{"compound": "NiRu₆Al", "space_group": "P4/mmm, tetragonal", "method": "PBEsol", "K_0 [GPa]": 289}
{"compound": "Co₄LiIn₃", "space_group": "P4/mmm, tetragonal", "method": "PET-OMat-S (machine-learned potential)", "K_0 [GPa]": 106}
{"compound": "PdHgIn₄", "space_group": "P4/mmm, tetragonal", "method": "LDA", "K_0 [GPa]": 71}
{"compound": "Mg6Ag2Ga", "space_group": "P-3m1", "method": "PET-MAD-S 1.6 (machine-learned potential)", "K_0 [GPa]": 54}
{"compound": "Ca₂ScCu₄Ge₃", "space_group": "P4̄m2, tetragonal", "method": "MACE-MPA-0 (machine-learned potential)", "K_0 [GPa]": 69}
{"compound": "Mn₆ZnGe", "space_group": "P6̄m2, hexagonal", "method": "MACE-MPA-0 (machine-learned potential)", "K_0 [GPa]": 98}
{"compound": "K₂OsO₂F₄", "space_group": "C2/m, monoclinic", "method": "MACE-MPA-0 (machine-learned potential)", "K_0 [GPa]": 17}
{"compound": "NaAlSiO₄", "space_group": "I4̄, tetragonal", "system": "at the lattice parameters of AgAlSiO₄", "method": "SevenNet-0+D3(BJ) (machine-learned potential)", "K_0 [GPa]": 54, "lab value": "unstrained NaAlSiO4 (calcium ferrite type, Pnma): bulk modulus = 185 GPa (third-order Birch-Murnaghan fit, K0 and K0' both refined, X-ray diffraction)"}
{"compound": "Au6InSb", "space_group": "I4/mmm", "method": "r2SCAN", "K_0 [GPa]": 114}
{"compound": "KAgPtF₆", "space_group": "P312, trigonal", "method": "PBEsol", "K_0 [GPa]": 24}
{"compound": "Nb₄Mo₃Co₂", "space_group": "P3̄m1, trigonal", "method": "PET-OMat-S (machine-learned potential)", "K_0 [GPa]": 191}
{"compound": "ordered AgAlS₁.₅Te₀.₅", "space_group": "C2, monoclinic", "method": "PBEsol", "K_0 [GPa]": 64}
{"compound": "Ca2MgTl4Al2", "space_group": "P-1", "system": "P-1 order with 67% unlike pairs", "method": "PET-OMAD-S (machine-learned potential)", "K_0 [GPa]": 40}
{"compound": "Mg₄Pd₃Zn", "space_group": "R3̄m, rhombohedral", "method": "PBEsol", "K_0 [GPa]": 91}
{"compound": "Ca3SiO5", "space_group": "I4/mcm", "method": "MACE-MPA-0 (machine-learned potential)", "K_0 [GPa]": 95}
{"compound": "In₂Ge", "space_group": "Fm3̄m, cubic", "method": "PBEsol", "K_0 [GPa]": 50}